Calculated properties

With HSEsol, we obtain for a (001) slab of Ag$_3$Al in C2/c, #15 (11.7 Å film) a calculated bandgap energy of 0.0 eV.